Simulation summary

compound, space group, system, functional, remark, result
"GaAs (dopant: Be, doping density: 10^18.36/cm³, growth: 500 °C at anion share 0.57)", -, -, HSE (33% exact exchange) defect energies in mass action, an upper limit, compensating charge density (log10 of the value in cm⁻³) 12
RhBO₃, "R-3c, no. 167", -, HSE06, -, calculated energy band gap 3.14 eV
CuAgO₂, "C2/m, no. 12", (100) facet, r2SCAN+rVV10, -, surface formation energy 0.52 J/m^2
Co₂Pr₂I, "P6₃/mmc, no. 194", -, r2SCAN, -, E_f -0.58 eV/atom
YLa, "P6₃/mmc, no. 194", (10-11) facet, PBE, -, surface formation energy 0.88 J/m^2
CaAl₄O₇ (calcium dialuminate), "C2/c, no. 15", -, r2SCAN+rVV10, -, calculated energy band gap 4.73 eV
TiLi₂Cl₆, "C2/m, no. 12", -, r2SCAN+rVV10, -, E_f -2.00 eV/atom
LaPd2, Fd-3m, -, r2SCAN, -, E_f -0.81 eV/atom